Calculated properties

Crystal & Symmetry & Case & Theory & Remark & Result \\
\hline
GdIr2Ga2 & I4/mmm & +2% uniaxial strain along [001], other dimensions held & MS-B86bl & - & theoretical band gap 0.00 eV \\
CdCu2SiSe4 & I-42m & - & HISS & - & volume 22.5 Å³/atom \\
rhombohedral barium osmium bismuth oxide Ba$_{2}$OsBiO$_{6}$ & No. 148 & uniaxial strain ε = +1.5% along [1$\bar{1}$00] & HSE & not the ground state & theoretical band gap 2.10 eV \\
cubic lanthanum oxide La$_{4}$O & No. 221 & - & r²SCAN & - & volume 28.2 Å³/atom \\
monoclinic As$_{2}$In$_{5}$P$_{2}$Sb & No. 8 & +1.6% [100] uniaxial strain, lateral dimensions fixed & PET-OMAD-S (machine-learned potential) & without LO-TO splitting & highest zone-center phonon 303 cm-1 \\
hexagonal Ca$_{3}$AgAl$_{3}$Sn$_{2}$ intermetallic & No. 189 & - & PET-OMAD-S (machine-learned potential) & - & elastic constant C44 45.23 GPa; Poisson's ratio (Hill average) 0.229; longitudinal speed of sound in a polycrystal 4.760 km/s; transverse speed of sound in a polycrystal 2.822 km/s; elastic Debye temperature 328.3 K \\
orthorhombic lead copper sulfide Pb$_{2}$CuS$_{3}$ & No. 71 & - & GGA-PBEsol & - & volume 22.2 Å³/atom \\
CaMgSi & F-43m & - & PBEsol+D3(BJ) & - & electron effective mass 0.35 m_e \\